Computed values

[r2SCAN] a-InGaZnO4 (cooling rate 3 K/ps), O atom (neighbours Ga at 1.85 Å (which has 4 O), In at 2.13 Å (6 O), In at 2.25 Å (5 O); 2.73 Å from the defect) at an O vacancy (charge +1; the missing O was bonded to 3 In; nearest metals In at 1.8 Å, In at 2.3 Å, In at 2.4 Å, Ga at 2.9 Å and Ga at 3.5 Å) (remark: not checked against measurements; a learned potential made the glass; it may ionize in a larger cell; this form is never the stable one in HSE06): ¹⁷O a_iso = -77.0 MHz, principal ¹⁷O hyperfine coupling constant of smallest magnitude = -68.0 MHz, intermediate-magnitude principal value of the ¹⁷O hyperfine tensor = -68.0 MHz, principal ¹⁷O hyperfine coupling constant of largest magnitude = -96.0 MHz
[r2SCAN] amorphous oxide of Ga and Zn in the atomic ratio 1:1, O atom (neighbours Ga at 1.92 Å (which has 3 O), Ga at 1.97 Å (5 O), Zn at 2.01 Å (4 O), Zn at 2.08 Å (5 O); 3.18 Å from the defect) at an O vacancy (charge +1; the missing O was bonded to 1 Ga and 3 Zn; nearest metals Ga at 1.9 Å, Zn at 2.5 Å, Zn at 2.6 Å, Zn at 2.7 Å and Ga at 3.6 Å) (remark: not checked against measurements; a learned potential made the glass; this form is never the stable one in HSE06): ¹⁷O a_iso = -61.9 MHz, principal ¹⁷O hyperfine coupling constant of smallest magnitude = -51.3 MHz, intermediate-magnitude principal value of the ¹⁷O hyperfine tensor = -51.4 MHz, principal ¹⁷O hyperfine coupling constant of largest magnitude = -83.0 MHz